Within r²SCAN, CdIrLi₂ [I4/mmm] is found to have an enthalpy of formation of -0.11 eV/atom.